DFT results

When orthorhombic FeRhIr4 (Amm2, No. 38) is calculated with PBEsol, the electronic DOS in a window of about ±0.2 eV centered on the Fermi energy is 1.111 states/eV per atom, the spin polarisation near the Fermi level is 19.36 % and the largest on-site spin moment is 2.354 Bohr magnetons. We ran GFN1-xTB (tight binding) on trigonal In4NPAs2 (P3m1, No. 156) (pressurized to 2 GPa) and found that its mean atomic volume is 23.8 Å3/atom. When AgCrRh2 (P4/mmm) (on the lattice of MgCrRh2) is calculated with r2SCAN, the net magnetization is 0.60 Bohr magnetons per atom. We ran r2SCAN on BaIn3 (Pm-3m) and found that its lowest zone-centre optic mode frequency (negative when imaginary) is 24.64 cm^-1. When triclinic C11H8BrN3O (P-1, No. 2) is calculated with rVV10 (remark: doubtful), the directional harmonic mean hole mass ⟨1/m_h*⟩⁻¹ is 2.432 m_e. When orthorhombic TiZr2C2 (Immm, No. 71) ((001)-plane biaxial strain: +1%) is calculated with r2SCAN+SOC, the electronic DOS in a window of about ±0.2 eV centered on the Fermi energy is 0.501 states/eV per atom. When TaPt6Ge (P4/mmm) is calculated with HSE06, the lowest zone-centre optic mode frequency (negative when imaginary) is 51.57 cm^-1. When orthorhombic UIrSn2 (Immm, No. 71) is calculated with r2SCAN, the mean atomic volume is 23.5 Å3/atom. When orthorhombic Y2ZnIn (Imm2, No. 44) is calculated with HSE12 (remark: doubtful: it includes the strain energy of another functional's geometry), the ΔE (vs. P4/mmm phase) is 111.0 meV per atom. When tetragonal YSc2InN (P4/mmm, No. 123) is calculated with WC, the calculated band gap E_g is 0.00 eV. We ran BLYP on trigonal PdAu3Ga6 (P3m1, No. 156) (pressurized to 16 GPa) and found that its electronic DOS in a window of about ±0.2 eV centered on the Fermi energy is 0.274 states/eV per atom. We ran r2SCAN on tetragonal Hf7Mo (I4/mmm, No. 139) and found that its mean atomic volume is 21.0 Å3/atom. We ran r2SCAN on RbKZnSe (F-43m) (remark: without LO-TO splitting) and found that its ω_max(Γ) is 111 cm^-1. When orthorhombic C3Si2 (Imma, No. 74) is calculated with PBEsol, the electronic DOS in a window of about ±0.2 eV centered on the Fermi energy is 0.107 states/eV per atom. We ran HLE17 on SnGe3Se4 (R-3m) and found that its calculated band gap E_g is 0.28 eV. When monoclinic C4H7BrINO2 (Cc, No. 9) is calculated with r2SCAN (remark: doubtful), the directional harmonic mean hole mass ⟨1/m_h*⟩⁻¹ is 2.929 m_e.